Calculated properties

At the TASK level, Se replacing a dangling-bond N atom whose back-bonds go to two Ga and one Al, near an interface of Si₃N₄ on polar Al₀.₂₅Ga₀.₇₅N (1.1 Å into the Al0.25Ga0.75N from interface 2, the N face, (000-1), of Al0.25Ga0.75N against Si3N4) (remark: one site in one model; a metastable level in HSE06; the carrier is trapped on other atoms nearby; the same calculation in HSE06 missed its lab check) shows a transition level above valence band of Al0.25Ga0.75N (-1/-2) of 3.59 eV.
According to r2SCAN, a Ga dangling bond (backed by three N) with added NH2 near the interface of Al2O3 on Al0.25Ga0.75N(0001) (0.8 Å into the Al0.25Ga0.75N from interface 1, the Ga face, (0001), of Al0.25Ga0.75N against Al2O3) (remark: one site in one model; the glass itself may hold the carrier; a lower structure may be missing; the passivant also bonds to other atoms; its depth differs with its charge; the same calculation in HSE06 missed its lab check) has a transition level above valence band of Al0.25Ga0.75N (+2/0) of 0.07 eV.
At the TASK level, interstitial O near the interface of SiO2 on the polar faces of Al0.25Ga0.75N (0.5 Å into the amorphous SiO2 from interface 2, the N face, (000-1), of Al0.25Ga0.75N against SiO2, bonded to 1 Ga + 1 Si at charge +2, bonded to 1 Ga + 1 Si at charge -2) (remark: one site in one model; the defect moves or rebonds away from this site; the same calculation in HSE06 missed its lab check) shows a transition level above valence band of Al0.25Ga0.75N (+1/0) of 0.48 eV.